Computed values

trigonal disilver monofluoride (P-3m1, no. 164), (11-20) surface, 7.2 Å thick film by DFT (PBE) => DOS within ~0.2 eV of EF 0.139 states/eV per atom
orthorhombic TaNb3N4 (Imm2, no. 44) by DFT (PBE) => DOS within ~0.2 eV of EF 0.193 states/eV per atom